With r²SCAN, we obtain for a substitutional Si impurity at the Ga site (Si_Ga) (site 2 of 5) in Ga5Al2Sb7 [Cm] (substitution level 1/15) a calculated largest gap near E_F of 0.249 eV and a calculated E_gap (HOMO-LUMO) of 0.000 eV.